Simulation summary

[GGA-PBEsol] Ir7Mn2 (P-31m) (remark: not the ground state): ρ = 19.99 g/cm3, mean NN distance = 2.609 angstrom, unit-cell edge length a = 4.632 angstrom, c = 6.509 angstrom, average distance from the Mn site to its 12 nearest neighbors = 2.641 angstrom
[r2SCAN+rVV10] SnSc2GeO5 (P3m1): ρ = 4.978 g/cm3, mean NN distance = 2.212 angstrom, unit-cell edge length a = 3.259 angstrom, c = 13.10 angstrom, average distance from the Sn site to its 6 nearest neighbors = 2.516 angstrom
[HSE06] GaScY2N4 (Fmmm): ρ = 5.780 g/cm3, mean NN distance = 2.258 angstrom, unit-cell edge length a = 6.545 angstrom, lattice parameter b = 9.437 angstrom, c = 12.97 angstrom
[GGA-PBEsol] BaAgAlH6 (F-43m): ρ = 4.102 g/cm3, mean NN distance = 1.929 angstrom, unit-cell edge length a = 7.666 angstrom, average distance from the Ag site to its 6 nearest neighbors = 2.030 angstrom
[r²SCAN] Sn3MgC4N8 (R-3m): ρ = 3.814 g/cm3, mean NN distance = 1.529 angstrom, unit-cell edge length a = 7.439 angstrom, c = 14.73 angstrom, average distance from the Sn site to its 6 nearest neighbors = 2.560 angstrom
[r²SCAN] GaCu2AgTe4 (Amm2): ρ = 6.141 g/cm3, mean NN distance = 2.566 angstrom
[HSE06] Mn2Mg5Se3Te4 (R3m): ρ = 3.847 g/cm3, mean NN distance = 2.661 angstrom, unit-cell edge length a = 4.400 angstrom, c = 75.61 angstrom, average distance from the Mn site to its 4 nearest neighbors = 2.719 angstrom
[GGA-PBEsol] Au5Fe (Cmmm) (remark: not the ground state): ρ = 17.68 g/cm3, mean NN distance = 2.802 angstrom, unit-cell edge length a = 4.038 angstrom, lattice parameter b = 12.28 angstrom, c = 3.941 angstrom, average distance from the Au site to its 12 nearest neighbors = 2.851 angstrom
[HSE06] CoTiCl6 (R-3): ρ = 2.967 g/cm3, mean NN distance = 2.358 angstrom, unit-cell edge length a = 6.160 angstrom, c = 16.33 angstrom, average distance from the Co site to its 6 nearest neighbors = 2.479 angstrom
[GGA-PBEsol] BiBa2PO6 (Fm-3m): ρ = 7.574 g/cm3, mean NN distance = 2.031 angstrom, unit-cell edge length a = 8.121 angstrom, average distance from the P site to its 6 nearest neighbors = 1.747 angstrom
[GGA-PBEsol] RhFeReGe (F-43m): ρ = 12.94 g/cm3, mean NN distance = 2.591 angstrom, unit-cell edge length a = 5.984 angstrom, average distance from the Re site to its 8 nearest neighbors = 2.591 angstrom
[GGA-PBEsol] SnMgCs2Se4 (I-42m): ρ = 4.700 g/cm3, mean NN distance = 2.806 angstrom, unit-cell edge length a = 8.548 angstrom, c = 7.008 angstrom, average distance from the Se site to its 2 nearest neighbors = 2.601 angstrom